Simulation summary

formula & theory & enthalpy of reaction at 298 K [kJ/mol] & reaction Gibbs free energy (T = 100 °C, p = 1 bar) [kJ/mol] & reaction Gibbs free energy (T = 200 °C, p = 1 bar) [kJ/mol] & reaction Gibbs free energy (T = 300 °C, p = 1 bar) [kJ/mol] & reaction Gibbs free energy (T = 400 °C, p = 1 bar) [kJ/mol] \\
\hline
the gas-phase protolysis SiH3N(CH3)2 + CH3OH → SiH2(N(CH3)2)(OCH3) + H2 & ωB97M-V//ωB97X-D3(BJ) & -104.9 & -88.2 & -83.4 & -78.8 & -74.4 \\